formula & symmetry & system & method & remark & result \\
\hline
α-Al$_2$O$_3$ & - & $\mathrm{H_{i}}$-$\mathrm{H_{i}}$ pair, charge +2, C1 symmetry, local vibrational mode: the 4th highest of 6, a bend or wag of H across its bond to O & r²SCAN & - & modal KE fraction on the other defect H 0.86; mode kinetic energy fraction on one of the two defect H atoms 0.08; fraction of the mode's kinetic energy on one O atom 0.99 Å from the defect H atom 0.03; angle between the c axis and the displacement of the other of the two H atoms in the defect 55 degrees \\
gas-phase dissociative electron attachment e⁻ + Se(OH)(OEt) → Se(OEt)⁻ + OH & - & - & PBE0-D3(BJ)//ωB97X-D3(BJ) & not checked against measurements & 0 K thermochemical threshold energy 1.03 eV \\
YCu2Si2 & I4/mmm & - & RPBE & not checked against measurements & a-axis ρ₀λ figure of merit in the constant-mean-free-path approximation 17.7 ×10⁻¹⁶ Ω m²; ρλ along the c axis at constant λ 14.6 ×10⁻¹⁶ Ω m²; (ρ₀λ)_avg, average over transport directions, constant mean free path 16.5 ×10⁻¹⁶ Ω m² \\
Ni(CH3CH(CH3)NC(CH3)NC(CH3)CH3)(iPr-amd) adsorbed on Al/Ni-terminated NiAl(110) & - & iPr-amd: N,N'-diisopropylacetamidinate & RPBE//rev-vdW-DF2 & the same calculation in rev-vdW-DF2 missed its lab check; some starts fell apart, so it may be short-lived & ΔE$_{form}$ (ref. Ni(s), CH$_4$(g), NH$_3$(g), H$_2$(g)) 19.80 eV \\
gas-phase reaction VBr3 → VBr2 + Br & - & - & PBE0-D3(BJ) & - & V-Br bond length to the leaving ligand in the reactant 2.301 angstrom; Wiberg-Mayer bond order to the leaving group (total) 0.97; relaxed force constant (1/compliance constant) of the scissile bond 204 N/m; total Bader charge of the departing ligand in the reactant complex -0.52 e; D$_e$ (frozen fragment geometries) 313 kJ mol⁻¹ \\
Cu atom dissolved interstitially in amorphous HfAl$_2$O$_5$ & - & average of the lowest-energy sites of the cells & r2SCAN+rVV10 on r2SCAN geometries & not checked against measurements; a learned potential made the glass; a charge between them is left out, as it didn't stay on the guest & (+/-) CTL above the VBM 3.57 eV \\
SiBr3Cl adsorbed on Si-terminated C49-TiSi2(021) (axes a < c < b) & - & - & detailed balance with unit sticking on optB88-vdW//rev-vdW-DF2 & the same calculation in rev-vdW-DF2 missed its lab check on binding energies & log10 of the thermal desorption rate constant k$_{des}$ in s⁻¹ at 200 °C 11.7; log10 of the thermal desorption rate constant k$_{des}$ in s⁻¹ at 300 °C 12.6; log10 of the thermal desorption rate constant k$_{des}$ in s⁻¹ at 400 °C 13.1 \\
the reactant complex of the gas-phase protolysis MoCl5 + HCOOH → Mo(HCOO)Cl4 + HCl & - & doublet & PBE0-D3(BJ)//ωB97X-D3(BJ) & not checked against measurements & 298 K enthalpy referenced to the isolated reactants -69.9 kJ mol⁻¹ \\
the aqueous conversion of [Cu(OH)2(H2O)3] (square pyramidal, doublet) to [Cu(OH)2(H2O)2] (square planar, doublet) & - & balanced by liquid water & LC-ωPBE-D3(BJ)/SMD//B3LYP-D4 with no outer waters & not checked against measurements & standard Gibbs free energy change at 25 °C -5.4 kJ mol⁻¹ \\
Si(111) with a monolayer of H (one on each outermost Si atom) & - & etch step (*Si)GeH2F → *SiF + GeH2(g) (GeH2 leaving), periodic slab with a lateral area of 1.15 nm² & HSE06-D3(BJ)//r2SCAN+rVV10 & r2SCAN+rVV10 missed its lab check on barriers; the products lie above the transition state; the saddle covers only part of the step & forward barrier height ΔE‡ 1.59 eV; largest forward energy span between any two states of the reaction profile, including desorption 1.75 eV \\
interstitial O in amorphous In2O3 & - & at a site where it rests at charge 0 as a peroxide ion, with O bonded to In at 2.15 Å, In at 2.40 Å, and O bonded to In at 2.20 Å, In at 2.23 Å, In at 2.26 Å & r²SCAN & a learned potential made the glass; not checked against measurements, and a related check on crystals missed; the RPA puts such levels lower in energy; one site in one model & (0/2-) CTL below the CBM 0.42 eV \\
Ag adsorbed on free-standing single-layer 2H-MoSe$_2$ & - & - & HSE & - & highest thermodynamically stable charge state 1 e; lowest stable charge state 0.00 e \\